Formula & Space group & System & Method & Cubic forces at classical thermal displacements percent of harmonic & Four phonon percent of heat carrying phonons scattering & Tunnelling percent of conductivity \\
\hline
C40 NbSi2 & P6222 & at 600 K & DFT (r2SCAN) & 19 & 10 & 2 \\